First-principles data

| crystal | space group | system | functional | remark | surface energy [J/m2] |
|---|---|---|---|---|---|
| ordered MgIn₀.₈Al₀.₂(110) | P4/mmm | 4.5 Å film | MS-PBEl | doubtful: it includes the strain energy of another functional's geometry | 0.7 |
| NbW₂Mo(010) | Immm | 6.7 Å film | r2SCAN+SOC | - | 3.3 |
| eta-AuSn₄(010) | Ccce | 5.9 Å film | HSEsol | doubtful: it includes the strain energy of another functional's geometry | 0.4 |
| Ru₂IrSi₃(110) | P4/mmm | 8.3 Å film | TM | doubtful: it includes the strain energy of another functional's geometry | 1.5 |
| MnNi3Zn2 | P-3m1 | (10-10) surface, 7.0 Å film | HSE06 | doubtful: it includes the strain energy of another functional's geometry | 1.9 |
| FePd6Zn5 | C2/m | (100) surface, 13.0 Å film | BEEF-vdW | doubtful: it includes the strain energy of another functional's geometry | 1.1 |
| cotunnite (lead chloride) | - | (110) surface, 5.4 Å film | PBEsol | - | 0.2 |
| Ni₃Sn₂Sb(110) | Cmcm | 5.9 Å film | PET-OMat-S (machine-learned potential) | - | 1.1 |
| pyrite palladium pernitride(001) | - | 12.1 Å film | r²SCAN | doubtful: the cells may differ in a second way, such as a distortion that only some of them made, so their differences needn't come from the stated change | -0.8 |
| Hf2TiNi | P4/mmm | (110) surface, 8.8 Å film | HSE06 | doubtful: it includes the strain energy of another functional's geometry | 1.7 |
| BaAuIn₃(100) | I4mm | 7.1 Å film | r2SCAN+D3(BJ) | - | 0.8 |
| potassium monophosphide(100) | P2₁2₁2₁ | 15.0 Å film | MS-PBEl | doubtful: it includes the strain energy of another functional's geometry | 0.4 |
| Mn₃B₂(101) | P4/mbm | 6.4 Å film | PBEsol | - | 3.5 |
| Fr₂Se₃(110) | Cmc2₁ | 19.5 Å film | HSE06 | - | 0.1 |
| Ta₄WCr(110) | P4/mmm | 9.0 Å film | HSE06 | doubtful: it includes the strain energy of another functional's geometry | 2.8 |
| HgGeSe(100) | Pmn2₁ | 9.7 Å film | PBEsol+D3(BJ) | doubtful: it includes the strain energy of another functional's geometry | 0.5 |
| ordered Mg₀.₂Cd₀.₈S(11-20) | R3m | 8.2 Å film | HSE06 | - | 0.4 |
| TiNbSi | P-62m | (10-10) surface, 5.9 Å film | PBEsol | - | 2.8 |
| strontium tellurate(001) | C2/c | 6.2 Å film | r²SCAN | doubtful: it includes the strain energy of another functional's geometry | 0.9 |
| Sr₂CuO₂ClI(100) | I4mm | 7.9 Å film | PBEsol | - | 0.7 |
| sodium nickel oxide(100) | Pmmn | 11.2 Å film | r2SCAN+rVV10 | doubtful: the cells may be in different spin or electronic states, so their differences needn't come from the stated change | 2.0 |
| filled beta-Mn-type Mo₃Pd₂N(001) | - | 10.2 Å film | HSE03 | doubtful: it includes the strain energy of another functional's geometry | 2.7 |
| RhNiCu₂(11-20) | R-3m | 7.7 Å film | MS-B86bl | doubtful: it includes the strain energy of another functional's geometry | 2.0 |
| NbWSi₂C₄(11-20) | P3m1 | 6.3 Å film | r²SCAN | - | 2.0 |
| TiNb₂Ga₂(100) | P4/mbm | 13.6 Å film | HSE06 | doubtful: it includes the strain energy of another functional's geometry | 2.7 |
| Cu₂HfS₃(100) | P2₁/m | 6.0 Å film | HSE12s+SOC | doubtful: it includes the strain energy of another functional's geometry | 0.3 |
| Mg₂Rh₃In(110) | P4/mmm | 8.9 Å film | r²SCAN | - | 1.6 |
| LaPt(110) | Fm-3m | 4.2 Å film | PBEsol | - | 1.0 |
| BaAg₂SiSe₂Te₂(110) | Fmm2 | 10.9 Å film | rMS-RPBEl | doubtful: it includes the strain energy of another functional's geometry | 0.1 |
| rubidium triiodide(010) | Pnma | 13.1 Å film | r2SCAN+D4+SOC | doubtful: it includes the strain energy of another functional's geometry | 0.1 |
| Ba2TeH2 | I4/mmm | (100) surface, 13.0 Å film | PET-OMAD-S (machine-learned potential) | - | 0.7 |
| W₄Ir₅Zn(101) | P4/mmm | 11.0 Å film | HSE06 | doubtful: it includes the strain energy of another functional's geometry | 3.4 |